Q: What does r2SCAN+rVV10//rev-vdW-DF2 give for the reaction Ru(CH3C(O)CHC(CH2)O)(acac)(CO)2* → Ru(acac)(CO)2* + CH3C(O)CHC(CH2)O* on Ru(10-11) (acac: acetylacetonate) (remark: the same calculation in rev-vdW-DF2 missed its lab check; close to its periodic image, so may depend on the cell's size)?
A: The reaction barrier measured from the adsorbed reactant is 0.49 eV.

Task: estimate the rev-vdW-DF2 result for CH3C(CH)CH3* → CH3C(C)CH3* + H* on Mo(110) (remark: this method missed its lab check).
Answer: reaction barrier measured from the adsorbed reactant 0.43 eV

Q: What does rev-vdW-DF2 give for *HCN → *CN + *H on the Al/Sc-terminated Al3Sc(111) facet (remark: this method missed its lab check)?
A: The reaction barrier measured from the adsorbed reactant is 1.07 eV and the Ea,app (from the gas-phase reactant) is -0.67 eV.

Q: What does RPBE//rev-vdW-DF2 give for dissociation of adsorbed cyclo[C(CHCH)CHCHCHCH] into cyclo[C(CHCH)CCHCHCH]* and H* on Rh(211)?
A: The reaction barrier measured from the adsorbed reactant is 0.95 eV.

Q: What does optB88-vdW//rev-vdW-DF2 give for CH3NC(CH3)NCH* → CH3NC(CH3)NC* + H* on Ir(111) (remark: the same calculation in rev-vdW-DF2 missed its lab check)?
A: The reaction barrier measured from the adsorbed reactant is 0.86 eV.

Task: estimate the RPBE//rev-vdW-DF2 result for the reaction MoO2(NH2)Br* → MoO2Br* + NH2* on Mo/N-terminated β-Mo2N(001).
Answer: reaction barrier measured from the adsorbed reactant 0.90 eV

Task: estimate the r2SCAN+rVV10//rev-vdW-DF2 result for the elementary step SiIN(C(CH3)(NCH(CH3)2))(CH(CH3)2)* → SiN(C(CH3)(NCH(CH3)2))(CH(CH3)2)* + I* over CoSi2(111) with Si termination (remark: the same calculation in rev-vdW-DF2 missed its lab check).
Answer: reaction barrier measured from the adsorbed reactant 0.82 eV

Task: estimate the optB88-vdW//rev-vdW-DF2 result for CH3CH2CH3* dissociation to CH3CH2CH2* and H* on C54-phase TiSi2(131) with mixed Si/Ti termination (indexed with a < b < c) (remark: the same calculation in rev-vdW-DF2 missed its lab check; the barrier may be too low, as DFT didn't follow the whole path).
Answer: reaction barrier measured from the adsorbed reactant 0.90 eV and Ea,app (from the gas-phase reactant) 0.17 eV

Task: estimate the rev-vdW-DF2 result for Co(PF3)2* → Co(PF3)* + PF3* on Al/Co-terminated CoAl(110) (remark: this method missed its lab check; an earlier saddle may be higher; the saddle is mainly another motion than the bond's breaking).
Answer: reaction barrier measured from the adsorbed reactant 0.24 eV

Q: What does rev-vdW-DF2 give for the reaction CH2NH* → CH2N* + H* on Si-terminated hexagonal MoSi2(10-11) (remark: this method missed its lab check)?
A: The reaction barrier measured from the adsorbed reactant is 1.26 eV and the Ea,app (from the gas-phase reactant) is -0.87 eV.

Q: What does rev-vdW-DF2 give for the reaction Al(C2H5)2F* → Al(C2H5)F* + C2H5* on Al/Rh-terminated RhAl(110) (remark: this method missed its lab check)?
A: The reaction barrier measured from the adsorbed reactant is 0.15 eV and the Ea,app (from the gas-phase reactant) is -1.75 eV.

Q: What does RPBE//rev-vdW-DF2 give for the reaction Si3H8* → SiH3SiH2* + SiH3* on Si-terminated TaSi2(10-12) (remark: the barrier may be too low, as DFT didn't follow the whole path; it probably has a faster way to split; an earlier saddle may be higher)?
A: The reaction barrier measured from the adsorbed reactant is 0.21 eV and the Ea,app (from the gas-phase reactant) is 0.13 eV.

Task: estimate the r2SCAN+rVV10//rev-vdW-DF2 result for the Al(CH3)2BrCl* → Al(CH3)BrCl* + CH3* step on the Al-terminated (110) facet of γ-TiAl (remark: the same calculation in rev-vdW-DF2 missed its lab check; a lower path, on which other bonds change too, may exist; the slab's lower magnetic state isn't used).
Answer: reaction barrier measured from the adsorbed reactant 1.16 eV

Q: What does optB88-vdW//rev-vdW-DF2 give for the reaction AlH(acac)* → Al(acac)* + H* on Al/Ni-terminated NiAl(110) (acac: acetylacetonate) (remark: the same calculation in rev-vdW-DF2 missed its lab check)?
A: The reaction barrier measured from the adsorbed reactant is 0.16 eV.

Task: estimate the rev-vdW-DF2 result for CCHCHCHC* → CHCHC* + CHC* on Al-terminated Al3Ta(110) (remark: this method missed its lab check).
Answer: reaction barrier measured from the adsorbed reactant 1.53 eV

Task: estimate the rev-vdW-DF2 result for PH2(ads) → PH(ads) + H(ads) on Ni-terminated δ-Ni2Si(100) (axes b < a < c) (remark: this method missed its lab check).
Answer: reaction barrier measured from the adsorbed reactant 0.39 eV

Q: What does RPBE//rev-vdW-DF2 give for the surface reaction AlH2(CH3CH(CH3)O)(ads) → AlH2(ads) + CH3CH(CH3)O(ads) on Al3Ti(110) with Al termination?
A: The reaction barrier measured from the adsorbed reactant is 0.53 eV and the Ea,app (from the gas-phase reactant) is -1.04 eV.

Q: What does rev-vdW-DF2 give for *CH3NCH2 → *CH3NCH + *H on theta-CuAl2(001) (Al-terminated) (remark: this method missed its lab check)?
A: The reaction barrier measured from the adsorbed reactant is 1.25 eV and the Ea,app (from the gas-phase reactant) is -1.14 eV.

Q: What does r2SCAN+rVV10//rev-vdW-DF2 give for AlHF* → AlH* + F* on the Al-terminated RuAl(100) surface (remark: the same calculation in rev-vdW-DF2 missed its lab check)?
A: The reaction barrier measured from the adsorbed reactant is 0.77 eV.

Task: estimate the optB88-vdW//rev-vdW-DF2 result for *SiH2 → *SiH + *H on the Ni/Si-terminated NiSi(111) facet (remark: the same calculation in rev-vdW-DF2 missed its lab check; the saddle has no imaginary mode on a rigid slab; the surface itself rearranges).
Answer: reaction barrier measured from the adsorbed reactant 0.41 eV

Q: What does RPBE//rev-vdW-DF2 give for the reaction CH3CCHCCH* → CH2CCHCCH* + H* on Co/Si-terminated CoSi(100)?
A: The reaction barrier measured from the adsorbed reactant is 1.03 eV.

Task: estimate the optB88-vdW//rev-vdW-DF2 result for surface decomposition of HCHO* to CH2* + O* on the Si termination of tetragonal-phase WSi2(112) (remark: the same calculation in rev-vdW-DF2 missed its lab check; the surface itself rearranges).
Answer: reaction barrier measured from the adsorbed reactant 0.78 eV and Ea,app (from the gas-phase reactant) -1.12 eV

Task: estimate the RPBE//rev-vdW-DF2 result for the reaction CH3C(CH)N* → CH3CN* + CH* on Ni(111).
Answer: reaction barrier measured from the adsorbed reactant 0.94 eV

Q: What does rev-vdW-DF2 give for *Ti(NH2)Cl → *Ti(NH2) + *Cl on the N/Ti-terminated TiN(100) facet (remark: this method missed its lab check)?
A: The reaction barrier measured from the adsorbed reactant is 1.62 eV.